First-principles data

- Fe3Te8 (R-3), Mn substituting for Fe, 1 in 9: r²SCAN (remark: doubtful) spin polarisation near the Fermi level 16.83 %
- Nb3Cu2 (110) (I4/mmm, no. 139), 6.9 Å film: PBEsol density of states within about 0.2 eV of the Fermi level 0.873 states/eV per atom
- Pb2Sn4S3Se3 (110) (P2/m, no. 10), 10.8 Å film: r²SCAN+rVV10 electron affinity 4.23 eV
- RbMgBi (P4/nmm, no. 129): HISS theoretical smallest direct gap 1.182 eV
- Ti3Mo2 (0001) (R-3m, no. 166), 9.1 Å film: HSE06 (remark: doubtful: it includes the strain energy of another functional's geometry) surface energy 2.58 J/m2
- GaAl2P3 (Pm, no. 6), Si substitutional on P (site 4 of 6), 1 in 12: PBEsol substitution energy 2.00 eV
- Zr5Te4 (I4/m), V substituting for Zr (12-fold site), 1 in 15: r²SCAN+D3(BJ)-ATM+SOC density of states within about 0.4 eV of the Fermi level 0.587 states/eV per atom
- TaPt2S2Se4 (P3m1, no. 156): LDA density of states within about 0.4 eV of the Fermi level 0.274 states/eV per atom
- Co2PtCu5 (Cmmm, no. 65), Ru substitutional on Co (next to 2 Co and 10 Cu), 1 in 8: LDA density of states within about 0.4 eV of the Fermi level 0.972 states/eV per atom, spin polarisation near the Fermi level -56.77 %, largest spin moment on one atom 1.564 μB
- LaAu2In (11-20) (P63/mmc, no. 194), 12.0 Å film: PBEsol work function 3.76 eV
- RbTlC2O6 (R-3, no. 148), neutral interstitial Tl, 30-atom cell: N12 net spin moment of the cell 0.991 μB, largest spin moment on one atom 0.304 μB
- Ti3Ga2 (C2/m, no. 12): N12 density of states within about 0.4 eV of the Fermi level 0.995 states/eV per atom, largest spin moment on one atom 0.000 μB
- Hf4CuP (P4/mcc), Zn substituting for Cu, 1 in 4: SOGGA (remark: doubtful: it includes the strain energy of another functional's geometry) substitution energy -0.14 eV
- HfZrS2Te2, 2D form: PBEsol (remark: doubtful) work function 5.07 eV
- BaAg2SiSe2Te2 (C2), neutral Si-on-Te antisite, 32-atom cell: HSE06 theoretical widest gap near the Fermi level 0.949 eV, theoretical gap between filled and empty levels 0.000 eV
- Pb6SnS7 (R-3, no. 148): HSE06 theoretical widest gap near the Fermi level 0.647 eV, theoretical gap between filled and empty levels 0.647 eV
- Li2InSbSe4 (I-4m2, no. 119): r²SCAN formation energy -0.82 eV/atom
- In4Al2N5As (Cm, no. 8): r²SCAN density of states within about 0.4 eV of the Fermi level 0.066 states/eV per atom
- fluorite-type cobalt disilicide (Fm-3m, no. 225), Pt substitutional on Si, 1 in 16: r²SCAN density of states within about 0.4 eV of the Fermi level 0.348 states/eV per atom
- CuAsO2 (P-1), sheet, 2 layers: MS1 theoretical smallest direct gap 1.586 eV
- Ca2YAg (P4mm, no. 99), neutral Ag vacancy, 32-atom cell, from the pure elements: r²SCAN formation energy 1.27 eV
- Ni2InSn (Pmm2, no. 25): r²SCAN lattice constant a 4.369 Å, lattice constant b 5.192 Å, lattice constant c 8.985 Å
- Ni8Al (I4/mmm, no. 139), neutral Ni vacancy (next to 2 Al and 10 Ni), 27-atom cell, Ni-rich: r²SCAN formation energy 1.60 eV
- Au5In2 (100) (C2/c, no. 15), 13.1 Å film: r²SCAN work function 4.53 eV
- Ni2AuIn2 (P4/mbm), (101) surface, 12.0 Å film: AM05 density of states within about 0.2 eV of the Fermi level 0.615 states/eV per atom
- BaPd2Al5 (Immm), (010) surface, 11.0 Å film: r²SCAN+rVV10 density of states within about 0.2 eV of the Fermi level 0.424 states/eV per atom
- RhCo2Ni2Al5 (P4/mmm), (101) surface, 5.6 Å film: r²SCAN (remark: doubtful) surface energy 2.49 J/m2
- FeTi2O5 (iron dititanate) (Cmcm, no. 63), (001) surface, 5.0 Å film: HLE16 largest spin moment on one atom 3.658 μB
- Al4N3P (P3m1, no. 156): PBEsol volume 12.5 Å³/atom
- Hf2ZrS2Se4 (C2/m, no. 12): HSE06+D3 theoretical smallest direct gap 1.472 eV, hole mass (harmonic mean over directions) 0.296 m_e
- antiperovskite Mn4N (Pm-3m): MS1 density of states within about 0.4 eV of the Fermi level 0.844 states/eV per atom, spin polarisation near the Fermi level -49.29 %, largest spin moment on one atom 3.875 μB; vs measured: ordered moment 4 μB (for Mn, corner site, approximate)
- chalcopyrite zinc tin arsenide, Be substitutional on Zn, 1 in 8: PBEsol theoretical gap between filled and empty levels 0.020 eV